Calculated properties

Formula & Space group & Method & Calculated energy band gap [eV] \\
\hline
TiIn2NaI6 & P1, No. 1 & hybrid DFT (HSE06) & 1.78 \\
Rb5Br2Cl3 & C2/m & r²SCAN+rVV10 & 4.95 \\